formula & case & method & result \\
\hline
polar orthorhombic (Pca21) HfO2 with Ca on 3.12% of the cation sites and compensating vacancies on 1.56% of the O sites & (111) film at +1% biaxial strain, one quasi-random Hf31CaO63 cell & r²SCAN+rVV10 & average transverse effective charge Z*$_T$ of Ca 2.54 e; average transverse effective charge Z*$_T$ of Hf 5.17 e; average transverse effective charge Z*$_T$ of O -2.58 e \\
Ca-doped tetragonal (P42/nmc) ZrO$_2$ with Ca on 3.12% of cation sites and compensating vacancies on 1.56% of O sites & coherent with the (001) plane of the polar phase at -1% biaxial strain, in its own most stable orientation, one SQS supercell (Zr$_{31}$CaO$_{63}$) & r²SCAN+rVV10 & average transverse effective charge Z*$_T$ of Ca 2.55 e; average transverse effective charge Z*$_T$ of Zr 5.42 e; average transverse effective charge Z*$_T$ of O -2.71 e \\
P21/c Hf$_{0.5}$Zr$_{0.5}$O$_2$ with 6.25% of the cations replaced by Ca, charge-balanced by O vacancies at 3.12% site concentration & coherent with the (001) plane of the polar phase at +2% biaxial strain, in its own most stable orientation, one SQS supercell (Hf$_{15}$Zr$_{15}$Ca$_2$O$_{62}$) & r²SCAN+rVV10 & average transverse effective charge Z*$_T$ of Ca 2.55 e; average transverse effective charge Z*$_T$ of Hf 5.12 e; average transverse effective charge Z*$_T$ of Zr 5.19 e; average transverse effective charge Z*$_T$ of O -2.58 e \\
polar orthorhombic (Pca21) Hf$_{0.5}$Zr$_{0.5}$O$_2$ with Ca on 3.12% of the cation sites and compensating vacancies on 1.56% of the O sites & (111)-oriented film at +1% biaxial strain, single Zr$_{16}$Hf$_{15}$CaO$_{63}$ special quasirandom structure & r²SCAN+rVV10 & average transverse effective charge Z*$_T$ of Ca 2.53 e; average transverse effective charge Z*$_T$ of Hf 5.22 e; average transverse effective charge Z*$_T$ of Zr 5.30 e; average transverse effective charge Z*$_T$ of O -2.63 e \\